Computed values

Q: What does r²SCAN on r²SCAN+rVV10 geometries give for one Cl2 molecule in amorphous hydrogenated carbon (a-C:H) containing 36 at.% hydrogen (C96H54 model) (guest in the most stable position of one cell, its centre 1.66 Å from the nearest atom of the empty glass, nearest guest–host pair Cl–H at 1.93 Å) (remark: not checked against measurements; the glass is a bond-switching model; for the intact gas, which may also react with the glass)?
A: The incorporation energy E_inc (free-gas reference, negative means bound) is 4.78 eV.

Q: What does optB86b-vdW on r²SCAN geometries give for a Hf substitutional on Al (HfAl) in Al3Sc (scandium trialuminide) (Pm-3m) (remark: not checked against measurements)?
A: The Hf impurity formation energy, referenced to bulk Hf and bulk Al is 1.17 eV.

Q: What does r²SCAN+rVV10 give for one triplet O2 molecule in FSG (SiOF) with 7 at.% F (modeled as Si36F8O68) (guest in the most stable position of one cell, its centre 3.2 Å from the nearest atom of the empty glass, nearest guest–host pair O–F at 3.14 Å) (remark: not checked against measurements; the glass is a bond-switching model; the search can miss sites where the gas takes an electron or reacts)?
A: The incorporation energy E_inc (free-gas reference, negative means bound) is -0.27 eV and the solution-energy zero-point correction ΔE_ZPE is 0.01 eV.

Q: What does DD-PBE0 on r²SCAN geometries give for sodium interstitial in amorphous hydrogenated silicon, 10 at.% hydrogen (charge q = +1, EF − E_VBM = Eg/2, mean of the per-cell minimum-energy sites) (remark: not checked against measurements; a learned potential made the glass; the glass settled further in some cells)?
A: The solution energy relative to an isolated Na atom is -1.88 eV.

Task: estimate the PBEsol on r²SCAN geometries result for a Ti substitutional on Ta (TiTa) in Ta2N (ditantalum nitride) (P-31m) (remark: not checked against measurements).
Answer: Ti impurity formation energy, referenced to bulk Ti and bulk Ta -0.88 eV

Q: What does HSE06 on r²SCAN geometries give for an excess Cu atom dissolved in porous OSG (SiCOH) at two methyl groups per three Si (charge q = +2, EF − E_VBM = Eg/2, mean of the per-cell minimum-energy sites) (remark: not checked against measurements; the glass is a bond-switching model)?
A: The solution energy relative to an isolated Cu atom is 1.61 eV.

Task: estimate the RPBE on r²SCAN geometries result for a single interstitial Y atom in a-TiN (initial guess: largest voids, structure relaxed, mean across sites) (remark: not checked against measurements; a learned potential made the glass; the glass settled further at some sites).
Answer: solution energy with bulk yttrium as the reference state -0.84 eV

Task: estimate the r²SCAN on rescaled RPBE geometries result for interstitial B in Co (Fm-3m) (ferromagnetic, most stable site, B next to 6 Co, B taken from α-rhombohedral B) (remark: the same calculation in RPBE missed its lab check on heats of solution; this functional tends to overestimate metals' moments).
Answer: solution energy without ZPE correction 1.32 eV